r2SCAN run on SnCu4Ca2Sb3 (P-4m2, no. 115) finished: Ca-site V_zz = 0.96 ×10²¹ V/m², asymmetry parameter η of the Ca EFG tensor = 0.27, magnitude of e²qQ/h at the Ca site = 0.947 MHz, max. NQR freq. (Ca) = 0.201 MHz, Sn-site V_zz = -21.6 ×10²¹ V/m², asymmetry parameter η of the Sn EFG tensor = 0.00
r2SCAN+rVV10 run on Na(CH4ON2)Cl·H2O (C2, no. 5) finished: Na-site V_zz = -1.14 ×10²¹ V/m², asymmetry parameter η of the Na EFG tensor = 0.22, magnitude of e²qQ/h at the Na site = 2.86 MHz, max. NQR freq. (Na) = 1.44 MHz, C-site V_zz = 2.95 ×10²¹ V/m², asymmetry parameter η of the C EFG tensor = 0.06
r2SCAN+rVV10 run on SnCa3Te4 (P4/mmm, no. 123) finished: Sn-site V_zz = 5.15 ×10²¹ V/m², asymmetry parameter η of the Sn EFG tensor = 0.00
r2SCAN run on Sc3MgCa3Se8 (R-3m, no. 166) finished: Ca-site V_zz = 0.70 ×10²¹ V/m², asymmetry parameter η of the Ca EFG tensor = 0.67, magnitude of e²qQ/h at the Ca site = 0.686 MHz, max. NQR freq. (Ca) = 0.140 MHz, Mg-site V_zz = 0.01 ×10²¹ V/m², Sc-site V_zz = 1.15 ×10²¹ V/m²
r2SCAN run on Pd6Y5Ca (Immm, no. 71) finished: Ca-site V_zz = -0.20 ×10²¹ V/m², asymmetry parameter η of the Ca EFG tensor = 0.34, magnitude of e²qQ/h at the Ca site = 0.199 MHz, max. NQR freq. (Ca) = 0.042 MHz
r2SCAN+rVV10 run on OsRb2Br4Cl2 (C2/m, no. 12) finished: Rb-site V_zz = -1.20 ×10²¹ V/m², asymmetry parameter η of the Rb EFG tensor = 0.80, magnitude of e²qQ/h at the Rb site = 3.88 MHz, max. NQR freq. (Rb) = 2.14 MHz, Br-site V_zz = 39.7 ×10²¹ V/m², asymmetry parameter η of the Br EFG tensor = 0.25
r2SCAN run on VRh3 (Pmmn) finished: V-site V_zz = 1.22 ×10²¹ V/m², asymmetry parameter η of the V EFG tensor = 0.35, magnitude of e²qQ/h at the V site = 1.54 MHz, max. NQR freq. (V) = 0.325 MHz
r2SCAN run on CuYCaSe3 (Cmcm, no. 63) finished: Cu-site V_zz = 1.13 ×10²¹ V/m², asymmetry parameter η of the Cu EFG tensor = 0.38, magnitude of e²qQ/h at the Cu site = 6.02 MHz, max. NQR freq. (Cu) = 3.08 MHz
r2SCAN run on In4Ag2PdLa (R-3m, no. 166) finished: La-site V_zz = 0.81 ×10²¹ V/m², asymmetry parameter η of the La EFG tensor = 0.00, magnitude of e²qQ/h at the La site = 4.04 MHz, max. NQR freq. (La) = 0.867 MHz, Pd-site V_zz = -2.05 ×10²¹ V/m², asymmetry parameter η of the Pd EFG tensor = 0.00
r2SCAN run on Zn4CuPt3La2 (P-4m2, no. 115) finished: La-site V_zz = 3.66 ×10²¹ V/m², asymmetry parameter η of the La EFG tensor = 0.84, magnitude of e²qQ/h at the La site = 18.2 MHz, max. NQR freq. (La) = 3.61 MHz, Cu-site V_zz = 2.98 ×10²¹ V/m², asymmetry parameter η of the Cu EFG tensor = 0.00
r2SCAN run on Ca4NiAu (C2/c) finished: Ni-site V_zz = 1.63 ×10²¹ V/m², asymmetry parameter η of the Ni EFG tensor = 0.12, magnitude of e²qQ/h at the Ni site = 6.37 MHz, max. NQR freq. (Ni) = 3.19 MHz
r2SCAN run on Ru6Li2NaO12 (P-6, no. 174) finished: Na-site V_zz = 1.88 ×10²¹ V/m², asymmetry parameter η of the Na EFG tensor = 0.00, magnitude of e²qQ/h at the Na site = 4.72 MHz, max. NQR freq. (Na) = 2.36 MHz
r2SCAN run on Co3Nb2Si (P6_3/mmc, no. 194) finished: Nb-site V_zz = 0.31 ×10²¹ V/m², asymmetry parameter η of the Nb EFG tensor = 0.14, magnitude of e²qQ/h at the Nb site = 2.42 MHz, max. NQR freq. (Nb) = 0.402 MHz, Co-site V_zz = 1.57 ×10²¹ V/m², asymmetry parameter η of the Co EFG tensor = 0.82
r2SCAN run on AlIn2Pt2RhZr3 (Amm2, no. 38) finished: Rh-site V_zz = 8.27 ×10²¹ V/m², asymmetry parameter η of the Rh EFG tensor = 0.19, In-site V_zz = 5.52 ×10²¹ V/m², asymmetry parameter η of the In EFG tensor = 0.55, magnitude of e²qQ/h at the In site = 103 MHz, max. NQR freq. (In) = 16.7 MHz
r2SCAN run on InNb4C2S (P-6m2, no. 187) finished: S-site V_zz = 3.56 ×10²¹ V/m², asymmetry parameter η of the S EFG tensor = 0.00, magnitude of e²qQ/h at the S site = 5.97 MHz, max. NQR freq. (S) = 2.98 MHz
r2SCAN+rVV10 run on Rb3Bi2Cl9 (P321) finished: Bi-site V_zz = -4.50 ×10²¹ V/m², asymmetry parameter η of the Bi EFG tensor = 0.00, magnitude of e²qQ/h at the Bi site = 46.0 MHz, max. NQR freq. (Bi) = 7.66 MHz